First-principles data

r²SCAN run on Ga2MnGe in P42/mnm finished: volume = 16.3 Å³ per atom
r2SCAN, with independent particles run on WC-type tantalum nitride finished: optical constant k of the film at 365 nm = 1.97, index of refraction of the film at 365 nm = 3.94